HSE06 run on Ge3Se2Br2 (Cm) finished: calculated bandgap energy = 1.23 eV
r2SCAN run on CaIrB (Cmce, orthorhombic) finished: calculated bandgap energy = 0.00 eV
HSE06 run on FeZrTe (F-43m, cubic) finished: calculated bandgap energy = 1.78 eV
HSE06 run on Tl2O (P-3m1, trigonal) finished: calculated bandgap energy = 0.83 eV